DFT results

formula; symmetry; system; method; remark; result
PdSi; Pnma; free-standing 0.52 nm thick (010) film, 3 atomic layers, 300 K, current along [100]; r²SCAN; not checked against measurements; "ballistic conductance per unit width 2.57 G₀/nm; ballistic conductance per unit area 0.385 ×10¹⁵ S/m²; ballistic conductance per unit area normalised by its bulk value 0.636; electrical conductivity normalized to the bulk value for the same constant relaxation time 0.297"
SiO2 layer on Si0.75Ge0.25(110) strained to match silicon in-plane; -; Si dangling bond (backed by three Si, a centre of the Pb family) near the interface, 0.7 Å into the Si0.75Ge0.25 from interface 2, total charge 0, reaction: Si-H + HF → Si-F + H2; RPBE; "one path at one site in one model; an end point may not be fully relaxed; the products have a lower arrangement; not checked against measurements"; EFS relative to isolated neutral passivated site + HF(g) 1.13 eV
HfC; Fm-3m; interstitial Ga (Ga(i)); optB86b-vdW on r²SCAN geometries; not checked against measurements; solution energy of Ga relative to bulk Ga 7.06 eV
amorphous InGaZnO4 with 6.9 OH per nm²; -; "surface O atom (bonded to Ga, and to Si of the adsorbate; 0.4 Å above the adsorbate-free surface's top heavy atom) beside the adsorbed product of the step O-SiHCl2* + H2O → O-SiHCl(OH)* + HCl (earlier: SiHCl3 binds at O-H and loses Cl as HCl), coverage 0.86 per nm²"; r²SCAN on r²SCAN+rVV10 geometries; "one small patch, and a learned potential made the glass; the surface is metastable, as it has a lower form; the product may have lower forms"; "Bader effective charge of oxygen in the ground state -1.47 e; Bader atomic charge q(O) in the core-hole final state, hole charge counted -0.83 e"
interface model of orthorhombic Hf0.5Zr0.5O2(100) on a-SiO2; -; "Zr atom (bonded to 1 N at 2.02 Å and 7 O at 2.12 to 2.54 Å; bonded to the added N; 1.4 Å into the orthorhombic Hf0.5Zr0.5O2 from the interface) at an O vacancy with added N (charge +1; 0.6 Å into the orthorhombic Hf0.5Zr0.5O2 from the interface) in a stack"; r²SCAN ΔSCF on HSE06 geometries; "atoms' shifts narrowly missed their lab check; one small model of the interface; the alloy is an ordered stand-in; includes a wider rearrangement of the stack"; Zr 3d core-level shift from the average line within undefected orthorhombic-phase Hf0.5Zr0.5O2 -0.28 eV
the reaction Zr(CH3O)(MeCp)2(CH3)* → Zr(cyclo[C(CH2)CHCHCHCH])(CH3O)(MeCp)(CH3)* + H* on Si-terminated ZrSi2(021) (axes c < a < b); -; -; r²SCAN+rVV10//rev-vdW-DF2; the same calculation in rev-vdW-DF2 missed its lab check; "activation energy (Ea) relative to the adsorbed reactant state 1.49 eV; Ea,app (from the gas-phase reactant) -0.14 eV"
wurtzite AlN; P63mc; Re on Al's site, net spin 0 μB at charge 0 and 1 μB at charge -1, in a metastable form at charge -1; DD-r²SCAN; such barriers missed their lab check, and real ones can be far lower; "ΔEb for electron capture, q = 0 (classical, from potential energy curves along the configuration coordinate) 0.27 eV; activation barrier for capture of an electron at charge 0, Marcus model 0.19 eV"
chlorinated α-Al2O3(0001), with 5.1 terminal Cl and 5.1 bridging OH per nm²; -; reaction O-H* + ZrCp(NMe2)3 → O-Zr(C5H5)(NMe2)2* + HNMe2 (first ligand exchange), 1.37 nm² cell; rev-vdW-DF2//r²SCAN+rVV10; "r2SCAN+rVV10 missed its lab check on barriers; a higher saddle may lie on the way; a lower path may exist; the saddle covers only a later part of the step"; "transition-state energy relative to an intermediate 4.41 eV; apparent barrier referenced to separated reactants 1.85 eV"
4H-SiC; P63mc; P–C complex (PSi–CSi), 4H polytype, charge 0, spin 1/2, on the quasi-cubic site of Si and the quasi-cubic site of Si, about C1 symmetry, nucleus: Si with 4 C at 1.88 to 1.90 Å, 2.68 Å from the atom with the most spin; r²SCAN on HSE06 geometries; "this charge is never the stable one; the isotropic part lacks core polarization"; "Si-29 contact hyperfine constant -43.7 MHz; axial component b of the ²⁹Si hyperfine tensor (A∥ = a + 2b) -2.83 MHz"
amorphous oxide with a metal composition of In:Ga:Zn = 1:3:6; -; "O atom (bonded to 1 In and 3 Zn; 2.95 Å from the defect) at interstitial H (charge -1; as a hydroxyl; nearest metals Zn at 2.6 Å, Zn at 2.6 Å, Zn at 2.6 Å, Ga at 2.6 Å and Zn at 2.8 Å)"; HSE06 on r²SCAN geometries; "such values missed their lab check; a learned potential made the glass; it may ionize in a larger cell; metals trap two of the electrons, and in HSE06 such forms are almost never as stable as charge +1; includes a lasting rearrangement of the glass"; C_Q (e²qQ/h) of ¹⁷O 2.36 MHz
TiN; Fm-3m; close-packed ledge of type B (triangular microfacet) on the (111) surface, Ti-terminated,, (553) vicinal surface, unreconstructed, single-layer step, terrace 11.2 Å, lowest-energy edge termination in PBEsol at midway chemical potentials, lowest-coordinated atom Ti with 3 neighbours, nonstoichiometric with +0.67 N per period w.r.t. bulk and terraces; RPBE on rescaled PBEsol geometries; "the same calculation in r2SCAN+rVV10 missed its lab check; the unreconstructed terrace may be unstable against steps"; "step energy per repeat unit at the midpoint of the pure-element chemical potential limits -539 meV; step formation energy β per unit length (chemical potentials halfway between the elemental limits) -178.1 meV/Å; step formation energy per period in the Ti-rich limit (μ_Ti of pure Ti) 484 meV; step formation energy per period in the N-rich limit (μ_N of pure N) -1562 meV"
magnesium in place of an tungsten atom in amorphous WSi2; -; averaged over sites; r²SCAN; "not checked against measurements; a learned potential made the glass; sites were chosen for an easy hop of the host's atom"; energy gained on bringing a W vacancy from far away to a neighbouring site 0.50 eV